First-principles data

Ca2Ag5Zn5 in Pmmm, neutral Ca vacancy (next to 6 Ag and 12 Zn), 24-atom cell
functional: DFT (r2SCAN)
mean outward NN displacement Δr around the defect: -0.017 Å
max. displacement of host atoms: 0.144 Å

TiIrRhGa in I-4m2, no. 119, neutral Ga monovacancy, 32-atom supercell
functional: DFT (r2SCAN)
mean outward NN displacement Δr around the defect: -0.039 Å
max. displacement of host atoms: 0.109 Å

Sr5Ga2Sn in Fmmm, no. 69, neutral Ga monovacancy, 32-atom supercell
functional: DFT (r2SCAN)
mean outward NN displacement Δr around the defect: -0.017 Å
max. displacement of host atoms: 0.146 Å

SnSi4Ge5 in Imm2, neutral Sn-on-Ge antisite (site 5 of 5), 30-atom cell
functional: DFT (r2SCAN)
mean outward NN displacement Δr around the defect: 0.132 Å
max. displacement of host atoms: 0.147 Å

RuRh7 in Fm-3m, no. 225, neutral Ru-on-Rh antisite (next to 12 Rh), 32-atom supercell
functional: DFT (r2SCAN)
mean outward NN displacement Δr around the defect: -0.013 Å
max. displacement of host atoms: 0.013 Å

MgSc3N in P1, no. 1, neutral Sc monovacancy (site 3 of 6), 30-atom supercell
functional: DFT (r2SCAN)
mean outward NN displacement Δr around the defect: -0.025 Å
max. displacement of host atoms: 0.283 Å

CdHg2ZnS4 in R3m, no. 160, neutral S monovacancy (next to 1 Hg and 3 Zn), 32-atom supercell
functional: DFT (r2SCAN)
mean outward NN displacement Δr around the defect: -0.124 Å
max. displacement of host atoms: 1.701 Å

Cs4HClBr2 in P2/m, no. 10, neutral H monovacancy, 32-atom supercell
functional: hybrid DFT (HSE06)
mean outward NN displacement Δr around the defect: 0.164 Å
max. displacement of host atoms: 0.184 Å

HfRhPdSn in F-43m, no. 216, neutral Rh monovacancy, 32-atom supercell
functional: DFT (r2SCAN)
mean outward NN displacement Δr around the defect: -0.014 Å
max. displacement of host atoms: 0.058 Å

Cu5AsSe6 in C2/m, no. 12, neutral Se monovacancy (site 2 of 2), 36-atom supercell
functional: DFT (r2SCAN)
mean outward NN displacement Δr around the defect: 0.042 Å
max. displacement of host atoms: 0.592 Å

SrRh6GeAs3 in P-6m2, no. 187, neutral Rh monovacancy (12-fold site), 33-atom supercell
functional: DFT (r2SCAN)
mean outward NN displacement Δr around the defect: -0.020 Å
max. displacement of host atoms: 0.091 Å

Sn2S3Te in P3m1, no. 156, neutral Te monovacancy, 24-atom supercell
functional: r²SCAN+D3(BJ)
mean outward NN displacement Δr around the defect: -0.037 Å
max. displacement of host atoms: 0.160 Å

HfCoPtIn in R3m, no. 160, neutral Co monovacancy, 32-atom supercell
functional: DFT (PBEsol)
mean outward NN displacement Δr around the defect: -0.012 Å
max. displacement of host atoms: 0.015 Å

Zr2MoCu in Fm-3m, neutral Zr vacancy, 32-atom cell
functional: DFT (r2SCAN)
mean outward NN displacement Δr around the defect: -0.019 Å
max. displacement of host atoms: 0.057 Å

Y3Sc2In2N7 in R3m, neutral In-on-Sc antisite (site 1 of 2), 42-atom cell
functional: DFT (r2SCAN)
mean outward NN displacement Δr around the defect: 0.070 Å
max. displacement of host atoms: 0.072 Å

La2RuZn3 in R-3m, neutral La vacancy, 24-atom cell
functional: DFT (r2SCAN)
mean outward NN displacement Δr around the defect: -0.047 Å
max. displacement of host atoms: 0.692 Å